Calculated properties

Within MACE-MPA-0 (machine-learned potential), a free-standing 2D crystal of In2BiSbTe6 (Pm, #6) (1 layer thick) (remark: doubtful: it includes the strain energy of another functional's geometry) is found to have an E_f of -0.23 eV per atom.

Ga3Al2N2As3 (R3m) was studied in HSE (remark: doubtful: it includes the strain energy of another functional's geometry), where its E_f equals -0.27 eV per atom.